First-principles data

- adsorbate-free W (110) facet, N atom (bonded to C and N, and to 2 W of the surface) of intact adsorbed benzotriazole, at a coverage of 0.88/nm²: RPBE ΔSCF on r²SCAN+rVV10 geometries (remark: not checked against measurements) core-level N 1s binding-energy shift (relative to N bonded to N and C in gaseous benzotriazole, after adding the adsorbate-free surface's work function) -0.76 eV
- Si<sub>0.5</sub>Ge<sub>0.5</sub>(100)-p(2×2) (clean, asymmetric-dimer model), surface Si atom (bonded to H, 2 Si and Ge; 0.7 Å below the adsorbate-free surface's top heavy atom) beside intact adsorbed SiHMe3, at a coverage of 0.82/nm²: r²SCAN on r²SCAN+rVV10 geometries (remark: one random arrangement of the alloy) ground-state Bader charge of Si 0.11 e, q<sub>Bader</sub>(Si) with the core hole (hole charge included) -0.69 e